We ran HSE06 on a Be atom occupying a Si lattice site in 4H-silicon carbide (No. 186) (4H polytype, charge 0, spin 1, on the hexagonal site of Si, about Cs symmetry, nucleus: Si with 4 C at 1.87 to 1.90 Å, 1.87 Å from the atom with the most spin, mean of 2 alike, the lower in isotropic coupling's size of 2 such) (remark: the isotropic part lacks core polarization) and found that its isotropic ²⁹Si hyperfine parameter A_iso is 10.3 MHz and its anisotropic part b of the silicon-29 hyperfine interaction (where A∥ = a + 2b) is -0.85 MHz.
We ran DD-PBE0 on HSE06 geometries on Au at a substitutional site neighboring the vanadium interstitial in c-silicon (charge 0, spin 1, about C3v symmetry, nucleus: Si with 4 Si at 2.35 to 2.36 Å, 8.22 Å from the atom with the most spin, mean of 3 alike) (remark: the isotropic part lacks core polarization) and found that its isotropic ²⁹Si hyperfine parameter A_iso is 4.36 MHz and its anisotropic part b of the silicon-29 hyperfine interaction (where A∥ = a + 2b) is 0.96 MHz.